Calculated properties

- NaTl2IrCl6 (space group Fm-3m): r2SCAN+rVV10 energy above hull 22 meV/atom, cohesive energy 3.35 eV/atom, density 5.62 g/cm³, formation energy with spin-orbit coupling -1.189 eV/atom